{"compound": "orthorhombic potassium triselenide(1 1 0) surface", "space_group": "Cmc21", "system": "6.0 Å slab", "method": "PBE", "remark": "doubtful: it includes the strain energy of another functional's geometry", "surface energy per unit area [J m-2]": 0.11}
{"compound": "Sc3AlN4", "space_group": "C2/m", "system": "(010) surface, 7.7 Å film", "method": "optB88-vdW", "remark": "doubtful: it includes the strain energy of another functional's geometry", "surface energy per unit area [J m-2]": 3.07}
{"compound": "tetragonal perovskite strontium hafnate(1 0 0) surface", "system": "8.7 Å slab", "method": "PBE", "surface energy per unit area [J m-2]": 1.19}
{"compound": "C49-titanium disilicide(0 0 1) surface", "system": "7.1 Å slab", "method": "rSCAN", "remark": "doubtful: it includes the strain energy of another functional's geometry", "surface energy per unit area [J m-2]": 1.69}
{"compound": "hexagonal NbSiC2(10-10) surface", "space_group": "P63mc", "system": "13.7 Å slab", "method": "r²SCAN", "surface energy per unit area [J m-2]": 1.48}
{"compound": "CsCl-type iron monoaluminide(1 1 0) surface", "system": "6.0 Å slab", "method": "PBE", "remark": "doubtful: it includes the strain energy of another functional's geometry", "surface energy per unit area [J m-2]": 2.06}
{"compound": "chalcopyrite copper aluminum telluride(1 1 0) surface", "system": "6.5 Å slab", "method": "PBE", "surface energy per unit area [J m-2]": 0.28}
{"compound": "IrCo", "space_group": "R-3m", "system": "(11-20) surface, 4.0 Å film", "method": "SevenNet-l3i5 (machine-learned potential)", "remark": "not the ground state", "surface energy per unit area [J m-2]": 3.18}
{"compound": "cubic GaPtLi2(1 1 0) surface", "space_group": "F-43m", "system": "6.3 Å slab", "method": "PBE", "remark": "doubtful: it includes the strain energy of another functional's geometry", "surface energy per unit area [J m-2]": 0.96}
{"compound": "tetragonal In3Ru(0 0 1) surface", "space_group": "P42/mnm", "system": "11.1 Å slab", "method": "PBE", "surface energy per unit area [J m-2]": 1.25}
{"compound": "rhombohedral CuCdSe2(11-20) surface", "space_group": "R3m", "system": "8.0 Å slab", "method": "PBE", "remark": "doubtful: it includes the strain energy of another functional's geometry", "surface energy per unit area [J m-2]": 0.24}
{"compound": "NiAs-type chromium antimonide(10-10) surface", "system": "3.4 Å slab", "method": "WC", "remark": "doubtful: it includes the strain energy of another functional's geometry", "surface energy per unit area [J m-2]": 1.18}
{"compound": "beta-antimony(III,V) oxide(1 0 0) surface", "space_group": "C2/c", "system": "8.7 Å slab", "method": "PBEsol", "surface energy per unit area [J m-2]": 1.19}
{"compound": "tetragonal Al4GaAs5(1 0 0) surface", "space_group": "I-4", "system": "18.0 Å slab", "method": "PBE", "remark": "doubtful: it includes the strain energy of another functional's geometry", "surface energy per unit area [J m-2]": 1.19}
{"compound": "hexagonal NbTaN2(11-20) surface", "space_group": "P-6m2", "system": "4.4 Å slab", "method": "PBE", "remark": "doubtful: it includes the strain energy of another functional's geometry", "surface energy per unit area [J m-2]": 2.53}
{"compound": "monoclinic CuCo2(1 0 0) surface", "space_group": "C2/m", "system": "9.0 Å slab", "method": "PBEsol", "remark": "doubtful: it includes the strain energy of another functional's geometry", "surface energy per unit area [J m-2]": 2.41}